First-principles data

crystal, system, functional, remark, result
H-terminated Ge(111) (one H per surface Ge atom), "etch step (*Ge)SiBr3 + HF(g) + H2O(g) → *GeH + H2O(g) + SiBr3F(g) (HF breaking the last Si-Ge back bond, with H2O as the proton's relay), cell area 1.25 nm²", r²SCAN+rVV10, this method missed its lab check on barriers; a higher saddle may lie on the way; the saddle covers only a later part of the step, E(TS) − E(adsorbed reactants) 1.65 eV; barrier height relative to the separated reactants 0.81 eV
α-cristobalite SiO2(101) with a single-silanol density of 4.9 nm⁻², "reaction Ge-O-H* + SiMe3(NMe2) → Ge-O-SiMe3* + HNMe2 (next cycle's ligand exchange; following O-H* + GeCl4 → O-GeCl3* + HCl and then O-GeCl3* + H2O → O-GeCl2(OH)* + HCl and then O-GeCl2(OH)* + H2O → O-GeCl(OH)2* + HCl and then O-GeCl(OH)2* + H2O → O-Ge(OH)3* + HCl; the grafted Ge is bonded to one O of the surface), cell area 1.63 nm²", HSE06-D3(BJ)//r²SCAN+rVV10 with a CCSD(T) cluster correction, r2SCAN+rVV10 missed its lab check on barriers, E(TS) − E(adsorbed reactants) 0.60 eV; ETS relative to the separated reactants -0.40 eV; reverse barrier height measured from the adsorbed product state 0.98 eV